DFT results

* reaction of adsorbed Rh(CH2CHCH2)3 with adsorbed O to give adsorbed Rh(CH2CHCH2)2 and adsorbed CH2CHCH2O on Rh(111) pre-covered with 10.2 O atoms per nm², slab cell with a surface area of 1.57 nm²: rev-vdW-DF2 (remark: this method missed its lab check on clean surfaces' barriers; only an estimate, as no saddle converged; the clean surface's cell may differ in width; the clean surface's value is doubtful; it binds differently on the clean surface) energy of the transition state less that on the clean surface, both relative to the gas 1.80 eV
* amorphous Al2O3 film surface with an areal OH density of 7.2/nm², reaction Ru(tmm)(CO)3 → Ru(tmm)(CO)2* + CO (Ru(tmm)(CO)3 = tricarbonyl(trimethylenemethane)ruthenium) at a full inhibitor layer of acetylacetone (enol) (bound by Hacac + OH* → C5H7O2* + H2O; 3.6 per nm²), less one molecule per cell,, 1.11 nm² slab cell, gas phase at 10 Pa: transition-state theory on optB88-vdW//r2SCAN+rVV10 (remark: not checked against measurements; an unconfirmed saddle; one patch of a glass that a learned potential made; the slab has a lower form; with estimated vibrations) log10 of the rate constant of the reaction from the adsorbed state in s⁻¹ (250 °C) -6.4